DFT results

According to ωB97M-V//ωB97X-D3(BJ), the gas-phase dissociative electron attachment e⁻ + InMe3(NCMe) → InMe2(NCMe) + CH3⁻ (NCMe: acetonitrile) (remark: not checked against measurements) has a thermodynamic threshold energy at 0 K of 2.79 eV.

At the rev-vdW-DF2 level, 4-atom Cu cluster on a free-standing MoS2 monolayer with 1/16 of the top-layer S atoms removed (before reaction with the surface) (remark: the same calculation in r2SCAN+rVV10 missed its lab check; the flat form isn't level) shows an energy of the heaped or upright form less the flat-lying form of -0.53 eV.

At the r2SCAN + Boltzmann transport with a constant relaxation time level, B19 MgCd (geometry optimized at the r²SCAN level, axis convention b < a < c) (remark: this method missed its lab check on Hall coefficients for a constant mean free path) shows an ordinary low-field Hall coefficient R_H for B ∥ a at 295 K (negative for electrons) of 0.496 ×10⁻¹⁰ m³/C, an ordinary low-field Hall coefficient R_H for B ∥ b at 295 K (negative for electrons) of 0.874 ×10⁻¹⁰ m³/C, a low-field ordinary Hall coeff. (295 K, B ∥ c, n-type negative) of 1.96 ×10⁻¹⁰ m³/C and a low-field ordinary Hall constant at 295 K, averaged over field directions (positive if hole-like) of 1.11 ×10⁻¹⁰ m³/C.

At the one-shot HSE06 on r2SCAN+rVV10 orbitals and geometries level, a free-standing (100) film of 6 cation layers cut from body-centred tetragonal (P42/mnm) GaN (2×1 slab with HF adsorbed on both sides, 2 per 35 Å² on each, indexed to a 5.5 × 5.5 × 3.2 Å cell) (remark: this method missed its lab check; sensitive to the arrangement of H; the k-mesh can miss a band edge) shows an ionization energy from the bulk VBM averaged over both surfaces of 8.63 eV.

At the ωB97X-D3(BJ) level, the pre-reaction complex of the gas-phase ligand exchange SiH2Cl2 + AlH3 → SiH3Cl + AlH2Cl (total electron spin 0) shows an Al–Cl distance (bond formed in the reaction) of 2.49 Å and an Al-Cl MBO (bond formed on reaction) of 0.36.

According to r2SCAN + Boltzmann transport with a constant mean free path, Rh5Ge3 (space group Pbam, orthorhombic) (relaxed using the r2SCAN functional, c the shortest axis and b the longest) (remark: not checked against measurements) has a transverse orbital magnetoresistance ratio averaged over three axes for field times mean free path of 100 T nm of 2.8 %, a transverse orbital magnetoresistance ratio averaged over three axes for field times mean free path of 1000 T nm of 59 %, an orbital LMR at B × MFP = 100 T nm (mean of three axes) of 1.2 % and an orbital LMR at B × MFP = 1000 T nm (mean of three axes) of 23 %.

According to optB88-vdW//rev-vdW-DF2, the reaction cyclo[CH(SiCl3)CHCHCHCH]* → cyclo[CH(SiCl2)CHCHCHCH]* + Cl* on Si-terminated hexagonal MoSi2(10-11) (remark: not checked against measurements) has a reaction energy with each species adsorbed separately of -0.91 eV.

At the PBEsol + Boltzmann transport with a constant relaxation time level, D019 MoIr3 (r2SCAN-optimized geometry) (remark: the same calculation in r2SCAN missed its lab check on Hall coefficients for a constant mean free path; a component's sign depends on the scattering that is assumed) shows an ordinary low-field Hall coefficient R_H for B ∥ a at 295 K (negative for electrons) of 2.08 ×10⁻¹⁰ m³/C, a low-field ordinary Hall coeff. (295 K, B ∥ c, n-type negative) of 3.90 ×10⁻¹⁰ m³/C and a low-field ordinary Hall constant at 295 K, averaged over field directions (positive if hole-like) of 2.68 ×10⁻¹⁰ m³/C.